ScCu2O4 (C2/c), La substituting for Sc, 1 in 4 by PBEsol (remark: doubtful: it relaxed to a cell whose proportions differ from the given one's by over 8%) => near-Fermi-level density of states (DOS, window half-width ≈ 0.4 eV) 0.407 states/eV per atom, degree of spin polarisation around E_F 22.32 %, total spin moment per cell 3.133 Bohr magnetons, highest spin magnetic moment among all atomic sites 0.239 Bohr magnetons